Calculated properties

1. Pt₂Pd₅Ta (Pbam): DFT-r2SCAN theoretical band gap 0.00 eV
2. MgHfIrPd (F-43m): DFT-r2SCAN states at Fermi level with spin-orbit coupling 0.47 per eV per atom